Task: estimate the DD-RSH-CAM result for C on Se's site in MgZnSe2 (P-4m2) (an ordered alloy) (remark: this charge state isn't settled).
Answer: nearest-neighbor C-Se distance (charge state +1) 1.95 Å, C displacement from the ideal lattice site, charge state +1 1.34 Å, nearest-neighbor C-Zn distance (charge state 0) 2.10 Å, C displacement from the ideal lattice site, charge state 0 0.16 Å, nearest-neighbor C-Zn distance (charge state -1) 2.00 Å and C displacement from the ideal lattice site, charge state -1 0.06 Å

Q: What does r²SCAN+rVV10 give for C_Pb in rock-salt PbSe?
A: The nearest-neighbor C-Se distance (charge state +2) is 1.86 Å, the C displacement from the ideal lattice site, charge state +2 is 1.43 Å, the nearest-neighbor C-Se distance (charge state +1) is 1.90 Å and the C displacement from the ideal lattice site, charge state +1 is 1.27 Å.